First-principles data

Within PBE0-D3(BJ)//ωB97X-D3(BJ), the gas-phase dissociative ionization e⁻ + HfCp(OH) → HfCp⁺ + OH + 2 e⁻ (remark: not checked against measurements; a ground state's spin is unsure) is found to have a thermochemical threshold energy at 0 K of 11.52 eV.
Within PBE0-D3(BJ)//ωB97X-D3(BJ), the polar dissociation of an isolated SnHI molecule to SnI⁺ and H⁻ by electron impact (remark: not checked against measurements) is found to have a thermochemical threshold energy at 0 K of 8.82 eV.
the gas-phase dissociative ionization e⁻ + c-C3F6O → C2F3O (SMILES F[C]1OC1(F)F) + CF3⁺ + 2 e⁻ (parent molecule: hexafluoropropylene oxide) was studied in ωB97M-V//ωB97X-D3(BJ), where its thermochemical threshold energy at 0 K equals 13.19 eV.
the gas-phase ion-pair formation e⁻ + Hf(EtCp)(NMe2)2 → Hf(NMe2)2⁺ + EtCp⁻ + e⁻ was studied in PBE0-D3(BJ)//ωB97X-D3(BJ) (remark: not checked against measurements), where its thermochemical threshold energy at 0 K equals 8.23 eV.